Simulation summary

crystal & case & functional & remark & unsigned vacuum potential jump ΔV_vac between opposite faces [eV] & change in ionization potential relative to the bare film (from the bulk VBM, averaged over both surfaces) [eV] \\
\hline
free-standing Hf0.5Zr0.5O2 slab (parent phase: monoclinic P21/c, orientation: (-101), cation layers: 8) & interleaved Hf and Zr planes, both faces modified with 1 NH-for-O replacement(s) each per 35 Å² cell & r2SCAN+rVV10 & not checked against measurements; sensitive to the arrangement of H & 0.01 & -0.35 \\